DFT results

theta-aluminum oxide [C2/m, #12], vacancy on the Al sublattice complexed with a vacancy on the O sublattice, charge state 0, S = 1/2, at the Al site coordinated by 4 O (average distance 1.77 Å) and the O site coordinated by 3 Al (average distance 1.83 Å), approximately Cs symmetry | r2SCAN on HSE06 geometries | net spin on all the Al atoms: -0.01 electrons | net spin on all the O atoms: 1.01 electrons